DFT results

We ran DD-RSH-CAM on an As-on-O substitution in hafnium oxide HfO2 (space group Pca21) (at the 4a Wyckoff position with 3 Hf + 1 O neighbours, average distance 2.21 Å) (remark: a further charge may be stable; this method missed its lab check) and found that its maximum stable charge state, q_max is 5 e and its lowest stable charge state is -1 e.

When InGaZnO4 (R3m) with W on 25% of the In sites (3.1×10²¹ cm⁻³) (crystal with Ga and Zn in separate layers, periodic array of neutral dopants, at the undoped r2SCAN lattice, no spin-orbit coupling) is calculated with HSE06 on r2SCAN geometries (remark: not checked against measurements; dopant states pin the Fermi level, so the carrier count is an estimate), the computed mean energy of the majority-spin W d level in the gap (above the valence band edge) is 3.16 eV, the computed bottom of the majority-spin W d level in the gap (above the valence band edge) is 2.70 eV, the computed top of the majority-spin W d level in the gap (above the valence band edge) is 3.35 eV, the filling of the majority-spin W d level in the gap is 98 % and the share on W of the majority-spin W d level in the gap is 78 %.

We ran r2SCAN on r2SCAN+rVV10 geometries on S-site-doped 2H-WS2 (P63/mmc) with an atomic ratio N/(S + N) of 1.56% (5.7×10²⁰ cm⁻³) (non-SOC calculation, bulk layered phase, ordered array of charge-neutral dopants, undoped lattice constants from r2SCAN+rVV10) (remark: not checked against measurements) and found that its number of valence-band holes per acceptor is 1.

We ran ωB97M-V//ωB97X-D3(BJ) on gaseous HfF2(NMe2)⁺ (cation of: (dimethylamido)difluorohafnium) and found that its multiplicity of the electronic ground state is 1.

When a Ta-vacancy complex in hcp Ru (space group P63/mmc) (at the global minimum of its migration energy profile) is calculated with DFT-PBEsol (remark: a rival form or path lies close; this method missed its lab check), the P_min, lowest principal value of the elastic dipole tensor Pij (P > 0 for expansion) is -3.0 eV, the P2, elastic dipole tensor eigenvalue with P1 ≤ P2 ≤ P3 (positive for expansion) is -1.4 eV and the largest principal value of the elastic dipole tensor (positive for lattice expansion) is 2.6 eV.

We ran scalar-relativistic r2SCAN on an isolated Ca⁰–Ni⁰ atom pair (lowest electronic state found, head-on collision, vs. center-of-mass energy) (remark: not checked against measurements) and found that its closest-approach distance at 1 eV is 1.563 Å, its closest-approach distance at 3 eV is 1.477 Å, its closest-approach distance at 10 eV is 1.322 Å, its closest-approach distance at 30 eV is 1.137 Å, its closest-approach distance at 100 eV is 0.901 Å and its closest-approach distance at 300 eV is 0.697 Å.

When the reaction O-H* + MoCl5 → O-MoCl4* + HCl at a full inhibitor layer of 1,2,4-triazole (bound by triazole + OH* → C2H2N3* + H2O; 2.7 per nm²) on amorphous Al2O3 with 7.2 OH/nm² (A = 1.11 nm², P = 10 Pa) is calculated with transition-state theory on r2SCAN+rVV10 (remark: not checked against measurements; one patch of a glass that a learned potential made; the slab has a lower form; with estimated vibrations), the Arrhenius activation energy Ea with the adsorbed state as initial state, T = 400 °C is 1.29 eV, the log10 of the frequency factor for reaction of the adsorbed molecule in s⁻¹ at 400 °C is 13.2, the log k (base 10, k in s⁻¹) for the surface reaction from the adsorbed state at 400 °C is 3.5, the log10(k_rev/s⁻¹) at 400 °C is 8.5 and the log10 of the reactive sticking probability at 400 °C is -1.6.

We ran HSE06 on r2SCAN+rVV10 geometries on the antipolar Pbca phase of Hf0.5Zr0.5O2 with 6.25% Ti substitution on the cation sublattice (epitaxial constraint: polar phase (111), biaxial strain +3%, orientation of lowest energy for this phase, 1 SQS, Hf15Zr15Ti2O64) (remark: not checked against measurements) and found that its computed band gap Eg (counting any defect levels) is 4.47 eV.

When one neon atom on suspended defect-free graphene (translocation transition state) is calculated with HSE06-D3(BJ) on r2SCAN+rVV10 geometries (remark: bonds of the sheet break open), the size of the largest atomic moment that opposes the main one (in its PAW sphere) is 0.28 μB and the size of the largest atomic moment (in its PAW sphere) is 0.28 μB.

We ran r2SCAN+rVV10 on pseudomorphic Zn/Ir(111) (3-monolayer film) and found that its work function Φ is 4.41 eV, its shortest distance between the first layer and substrate Ir atoms is 2.64 Å, its atoms-in-molecules (AIM) charge per atom of the first layer is 0.23 e and its top-layer spin magnetic moment per atom (Hirshfeld, absolute value) is 0.00 Bohr magnetons.

When the complex stacking fault (CSF) on (111) in intermetallic TiAl (space group P4/mmm) (rigid-body shift (1/6)[-211]) is calculated with RPBE on r2SCAN geometries (remark: the same calculation in r2SCAN missed its lab check), the fault energy per unit area is 333 mJ/m².

We ran DFT (LDA) on rutile TiO2 with 1 Al for Ti and 1 interstitial H in 16 formula units (lowest arrangement found, stress-free, space group P1, the ideal rutile cell's axes a ≤ b, single domain at 0 K and fixed strain) (remark: the same calculation in r2SCAN+rVV10 missed its lab check; the rutile cell can't hold a distortion that may lower it; functionals disagree over twofold along one direction; undoped rutile TiO2 comes out much too soft) and found that its smallest eigenvalue of the static dielectric tensor is 96.5, its second-largest eigenvalue of the total (electronic + ionic) dielectric tensor is 121 and its largest principal component of the total (electronic + ionic) static dielectric tensor is 198.